First-principles data

In2GaAl2As5 (Imm2) by PET-MAD-S 1.6+D3(BJ) (machine-learned potential) -> bulk modulus K 64 GPa
trigonal CaSn2S3 (P-3m1, trigonal) by PBEsol -> bulk modulus K 62 GPa
monoclinic Hg3STeSe (Cc, monoclinic) by PET-MAD-S 1.6 (machine-learned potential) -> bulk modulus K 46 GPa
cubic ScZr3O (Pm-3m, cubic) by HSE06 -> bulk modulus K 122 GPa
tetragonal CuHg2GaSe4 (I-4, tetragonal) by PET-OMat-S (machine-learned potential) -> bulk modulus K 50 GPa
orthorhombic LaPd4Au (Cmmm, orthorhombic) by PBEsol -> bulk modulus K 147 GPa
monoclinic YAl3Hf2N4 (Cm, monoclinic) by rVV10 -> bulk modulus K 120 GPa
Y6Al2N (Fm-3m) by PBEsol -> bulk modulus K 66 GPa
tetragonal Hf3Ru2Ir (P4/mmm, tetragonal) by PBEsol -> bulk modulus K 215 GPa
trigonal Mg2BeHg3Te6 (P3m1, trigonal) by PBEsol -> bulk modulus K 41 GPa
orthorhombic Mg3CaO4 (Pmmm, orthorhombic) by PET-OMAD-S (machine-learned potential) -> bulk modulus K 139 GPa
cubic Lu3AlN (Pm-3m, cubic) by PET-OMAD-S (machine-learned potential) -> bulk modulus K 95 GPa
Y3AuZn2 (P4/mmm) by PBEsol -> bulk modulus K 74 GPa
tetragonal LaAg4Ga2 (I4/mmm, tetragonal) by PBEsol -> bulk modulus K 91 GPa
LiCaCl3 (R3c) by SevenNet-0 (machine-learned potential) -> bulk modulus K 18 GPa
triclinic BaCaGe4Se10 (P1, triclinic) by PBEsol -> bulk modulus K 30 GPa
trigonal Zr2NbC2N (P-3m1, trigonal) by PET-OMAD-S (machine-learned potential) -> bulk modulus K 242 GPa
trigonal Pd2CuAl3 (P-3m1, trigonal) by r2SCAN -> bulk modulus K 160 GPa
trigonal Co2Ga2Ge (P-3m1, trigonal) by PBEsol -> bulk modulus K 164 GPa
Ag2ZnGeSe2Te2 (C2) by LDA -> bulk modulus K 57 GPa
trigonal BaSrSi8O18 (P312, trigonal) by PBEsol -> bulk modulus K 139 GPa
Ti3STe5 (P3m1) by r2SCAN+rVV10 -> bulk modulus K 31 GPa
orthorhombic BaSr2O3 (Immm, orthorhombic) by PBEsol -> bulk modulus K 87 GPa
rhombohedral LiZnSeCl (R3m, rhombohedral) by PBEsol -> bulk modulus K 39 GPa
In2P2S2Te5Se (P1) by PBEsol -> bulk modulus K 20 GPa
orthorhombic SrZnHgAl2 (Cmcm, orthorhombic) by PET-OMAD-S (machine-learned potential) -> bulk modulus K 58 GPa
tetragonal Au2CdSnTe4 (I-42m, tetragonal) by PBEsol -> bulk modulus K 50 GPa
orthorhombic BaTl2S4 (Cccm, orthorhombic) by PBEsol -> bulk modulus K 32 GPa
NaCl-type BaTe by PBEsol -> bulk modulus K 32 GPa [observed: bulk modulus 29.4 GPa (high-pressure x-ray diffraction)]
Al7P2AsSb4 (R3m) by PET-OMAD-S (machine-learned potential) -> bulk modulus K 59 GPa
rhombohedral CaYTeSe (R3m, rhombohedral) by PET-OMat-S (machine-learned potential) -> bulk modulus K 52 GPa
rhombohedral Mo2AuC (R-3m, rhombohedral) by MACE-MPA-0 (machine-learned potential) -> bulk modulus K 144 GPa